Computed values

When the aqueous ligand substitution [GeF₅(H₂O)]⁻ + F⁻ → [GeF₆]²⁻ + H₂O is calculated with PBE0-D3(BJ)/SMD//B3LYP-D4 with 12 explicit outer waters (remark: the same calculation in ωB97M-V/SMD missed its lab check; the method's mean absolute error on like measurements is 2.2 log units), the log10 of the binding constant at 25 °C is 1.6.

When [In(C₈H₅O₄)(OH)(H₂O)₄]+ in aqueous media (octahedral, singlet, ligand bound by 1 carboxyl O, protonated at carboxyl O; ligand, in any protonation state: phthalate) is calculated with B3LYP-D4/C-PCM with no outer waters, the bond length from In to the ligand's carboxyl O is 2.163 Å, the bond length from In to hydroxide is 2.050 Å, the shortest bond length from In to water is 2.237 Å and the longest bond length from In to water is 2.283 Å.